First-principles data

Compound & Symmetry & Case & Method & Remark & Result \\
\hline
bare (0001) face of ruthenium & - & (benzene)(1,3-cyclohexadiene)ruthenium adsorbed on a full inhibitor layer of butanethiol (bound by BuSH → C4H9S* + ½ H2; 5.7 per nm²), 1.57 nm² supercell & transition-state theory on r2SCAN+rVV10 & not checked against measurements; with estimated vibrations & log10 of the rate constant of molecular desorption in s⁻¹ (150 °C) 12.6 \\
amorphous HfO2 with 6.7 OH/nm² & - & reaction O-H* + Ru(EtCp)2 → O-Ru(EtCp)* + EtCpH (Ru(EtCp)2 = bis(ethylcyclopentadienyl)ruthenium) at a full inhibitor layer of (dimethylamino)trimethylsilane (bound by SiMe3(NMe2) + H* → SiC3H9* + C2H7N; 2.5 per nm²), 1.19 nm² supercell & HSE06-D3(BJ)//r2SCAN+rVV10 & not checked against measurements; an unconfirmed saddle; one patch of a glass that a learned potential made & transition-state energy (relative to the separated reactants) 2.38 eV; activation barrier (from the adsorbed state) 3.39 eV; shift of the transition-state energy by the inhibitor (inhibited less uninhibited surface, each at its best site) 1.66 eV \\
the reaction SiI4* → SiI3* + I* on Si-terminated NiSi2(111) & - & - & r2SCAN+rVV10//rev-vdW-DF2 & the same calculation in rev-vdW-DF2 missed its lab check; an adsorbate has partly split & activation barrier from the adsorbed reactant 0.06 eV \\
slab of orthorhombic Hf0.5Zr0.5O2 between the (001) faces of two tungsten electrodes & - & model's only W atom bonded to seven W and one O in the electrode in a stack & PBEsol on r2SCAN geometries & atoms' shifts narrowly missed their lab check; one small model of the interface & initial-state W 4f binding-energy shift (relative to the mean line inside the electrode) -0.07 eV \\
O-transfer step from adsorbed CCCHCHO to the Cu(111) surface, CCCHCHO* → CHCHCC* + O* & - & - & harmonic transition-state theory on rev-vdW-DF2 & this method missed its lab check on barriers & log10 of the forward rate constant in s⁻¹ (200 °C) -6.1; log10 of the forward rate constant in s⁻¹ (300 °C) -2.9; log10 of the forward rate constant in s⁻¹ (400 °C) -0.6; log10 of the backward rate constant in s⁻¹ (300 °C, per site at unit coverages) 5.3 \\
SiH(NMe2)3 adsorbed on fluorinated wurtzite ZnO(10-10), with 11.9 F per nm² & - & non-dissociative adsorption, θ = 0.75 nm⁻² & ωB97M-V//r2SCAN+rVV10 & not checked against measurements; the surface is metastable, as it has a lower form; a bond of the surface opens & adsorption energy (negative if bound) -1.61 eV \\
bare W(110) & - & tetrakis(dimethylamido)zirconium adsorbed on a full inhibitor layer of aniline (bound by aniline → C6H6N* + ½ H2; 2.0 per nm²), 1.48 nm² cell & transition-state theory on optB88-vdW//r2SCAN+rVV10 & not checked against measurements; its electronic state is in doubt; with estimated vibrations & Arrhenius activation energy of molecular desorption (250 °C) 1.02 eV; log10 of the rate constant of molecular desorption in s⁻¹ (150 °C) 6.8; log10 of the rate constant of molecular desorption in s⁻¹ (250 °C) 9.2; log10 of the rate constant of molecular desorption in s⁻¹ (350 °C) 10.7 \\
the reaction CH3NH* → CH2NH* + H* on Co(0001) & - & - & rev-vdW-DF2 & - & C-H distance in the transition state (breaking bond) 1.47 Å; magnitude of the transition state's imaginary frequency (rigid slab) 903 cm-1; net Bader charge on the adsorbate in the transition state -0.43 e; zero-point correction to the forward barrier -0.16 eV \\
amorphous indium gallium zinc oxide with an atomic ratio of In:Ga:Zn = 1:3:2 & - & O atom (neighbours Ga at 1.84 Å (which has 4 O), Zn at 1.90 Å (3 O), Zn at 2.13 Å (4 O), In at 2.37 Å (6 O); 3.01 Å from the defect) at an O vacancy (charge +2; the missing O was bonded to 1 In, 1 Ga and 1 Zn; nearest metals Zn at 2.4 Å, In at 2.9 Å, Ga at 3.2 Å, Ga at 3.3 Å and Ga at 3.4 Å) & r2SCAN ΔSCF & not checked against measurements; a learned potential made the glass; without the cell's charged background, about 0.2 eV higher per unit of positive charge & core-level O 1s binding-energy shift (relative to its element's mean in the defect-free film) 0.77 eV \\
pair of neutral Co atoms in vacuum & - & lowest state found, E(AB) − E(A) − E(B) & scalar-relativistic PBE0 & not checked against measurements & interaction energy (0.6 Å apart) 588.2 eV; interaction energy (0.7 Å apart) 322.0 eV; interaction energy (0.8 Å apart) 185.1 eV; interaction energy (0.9 Å apart) 108.6 eV; interaction energy (1 Å apart) 64.41 eV; interaction energy (1.1 Å apart) 37.85 eV \\
Cu2O(100) with 5.6 bridging OH per nm² (a model of copper's native oxide) & - & reaction Ru(tmm)(CO)3 → Ru(tmm)(CO)2* + CO (Ru(tmm)(CO)3 = tricarbonyl(trimethylenemethane)ruthenium) at a full inhibitor layer of acetylacetone (enol) (bound by Hacac + OH* → C5H7O2* + H2O; 2.8 per nm²), 1.43 nm² cell & optB88-vdW//r2SCAN+rVV10 & not checked against measurements & reaction energy (from the separated reactants to the adsorbed products) 2.32 eV; reaction energy (from the separated reactants to the separated products) 2.34 eV \\
bare Ge(100) slab with buckled Ge–Ge dimers in p(2×2) periodicity & - & reaction SiCl4 → SiCl3* + Cl*, 1.28 nm² supercell, gas pressure 10 Pa & transition-state theory on HSE06-D3(BJ)//r2SCAN+rVV10 & r2SCAN+rVV10 missed its lab check on sticking probabilities; a lower path may exist; with estimated vibrations & Arrhenius activation energy of the reaction from the adsorbed state (250 °C) 0.52 eV; log10 of the rate constant of the reaction from the adsorbed state in s⁻¹ (250 °C) 8.0; log10 of the reverse rate constant in s⁻¹ (250 °C) -4.6; log10 of the forward rate per site in s⁻¹, ignoring the reverse reaction (250 °C) 1.7 \\
clean Si(001)-(2×1) surface with As as the topmost atomic layer & - & neutral C atom on Si's site, 2.36 nm² surface cell & r2SCAN+rVV10 & this method missed its lab check & segregation energy from the ninth atomic layer to the second atomic layer (negative if favourable) 0.67 eV; segregation energy from the ninth atomic layer to the third atomic layer (between the dimer rows) (negative if favourable) 0.64 eV; segregation energy from the ninth atomic layer to the third atomic layer (under a dimer row) (negative if favourable) -0.91 eV; segregation energy from the ninth atomic layer to the fourth atomic layer (between the dimer rows) (negative if favourable) 0.39 eV; segregation energy from the ninth atomic layer to the fourth atomic layer (under a dimer row) (negative if favourable) -0.54 eV; segregation energy from the ninth atomic layer to the sixth atomic layer (negative if favourable) -0.03 eV \\
zinc-blende GaAs & F-43m & interstitial N & r2SCAN with HSE06 band edges + a polaron self-interaction correction & a lower state may be missing; spin-orbit coupling matters here, and is left out; may be too deep & transition level above valence band (0/-1) 0.91 eV; transition level below conduction band (0/-1) 0.45 eV \\
gas-phase reaction Cr(nacnac)3 → Cr(nacnac)2 + nacnac & - & nacnac: N,N'-dimethyl-2,4-pentanediiminato & ωB97M(2)//PBE0-D3(BJ) & not checked against measurements & bond dissociation enthalpy at 298 K 320.9 kJ/mol \\
interstitial H in amorphous InGaZnO4 (cooling rate of 270 × 10¹² K/s) & - & total charge +1, hydroxyl O with neighbours Ga (1.87 Å) and In (2.26 Å), 1.79 Å between H and the next O & r2SCAN meta-GGA & a learned potential made the glass; this method's wavenumbers just missed their lab check & harmonic O-H stretch wavenumber 3350 cm-1; O-H bond length 0.983 Å; Bader charge of H 0.61 e \\
monoclinic As2Se3 & P21/c & interstitial Ti & G0W0@r2SCAN + r2SCAN+rVV10 relaxation energies & a lower state may be missing; less sure for a partly filled d or f shell; not converged with the cell's size; not checked against measurements & transition level above valence band (0/-2) 1.67 eV \\
amorphous Al2O3 with 7.2 OH/nm² & - & reaction O-H* + Mo(PhEt)2 → O-Mo(PhEt)(PhEt·H)* (Mo(PhEt)2 = bis(ethylbenzene)molybdenum) at a full inhibitor layer of aniline (bound by aniline + OH* → C6H6N* + H2O; 4.5 per nm²), 1.11 nm² supercell & HSE06-D3(BJ)//r2SCAN+rVV10 & not checked against measurements; a structure isn't fully relaxed; a surface atom is drawn up, over an unknown barrier; from a constrained structure, not a true saddle; one patch of a glass that a learned potential made; the slab has a lower form & transition-state energy (relative to the separated reactants) 9.04 eV; shift of the transition-state energy by the inhibitor (inhibited less uninhibited surface, each at its best site) 8.68 eV \\
gas-phase reaction RhCl(CO)2 + HI → RhI(CO)2 + HCl & - & - & PBE0-D3(BJ)//ωB97X-D3(BJ) & the same calculation in ωB97M-V missed its lab check on transition metals' reaction enthalpies & reaction enthalpy at 298 K -32.5 kJ/mol \\
bare TiN(100) & - & reaction tBuCOOH → O2CtBu* + H* (by O-H scission, with the H going to the surface's N; tBuCOOH = pivalic acid), 1.16 nm² cell & rev-vdW-DF2//r2SCAN+rVV10 & not checked against measurements & reaction energy (from the separated reactants to the adsorbed products) -1.69 eV \\
wurtzite AlN & - & V(Al)–Be(Al) pair, total magnetization (μB): 0 for q = -2, 1 for q = -3 & DD-r2SCAN & the spin is unsure; may be a broken-symmetry spin state; the pair isn't bound at some charges; such values missed their lab check & emission width at 0 K (electron capture at charge -2) 0.58 eV; emission width at 0 K (hole capture at charge -3) 0.54 eV \\
Ge in place of one Al atom 4.1 Å below the Al/Co-terminated CoAl(110) surface & - & - & r2SCAN+rVV10 on rescaled rev-vdW-DF2 geometries & the same calculation in rev-vdW-DF2 missed its lab check on pure metals; the slab may have a lower magnetic state & substitution energy (Ge taken from solid Ge, Al returned to solid Al) 0.93 eV \\
amorphous indium gallium zinc oxide with an atomic ratio of In:Ga:Zn = 4:2:3 & - & O atom (bonded to 1 Ga and 3 Zn at 1.97 to 2.11 Å), defect-free, melt-quenched sample 5 & LAK on r2SCAN geometries & such values missed their lab check; a learned potential made the glass & quadrupole coupling C_Q of ¹⁷O 4.08 MHz \\
transition state for diffusion of O into the Ru/Si-terminated CsCl-type RuSi(110) surface & - & the most weakly bound atom of an adsorbed layer of 5.5 O atoms/nm² (4 per cell), with the others left on the surface, between its most stable site on the surface and that 2.15 to 4.3 Å deep & rev-vdW-DF2 & the layer reconstructs the surface, and other reconstructions may be lower & height of O above the clean surface's top atoms -2.77 Å; distance from O to the nearest Si 1.75 Å; distance from O to the nearest Ru 2.05 Å; distance from O to the nearest other O of the layer 4.19 Å; Bader charge of O -1.46 e \\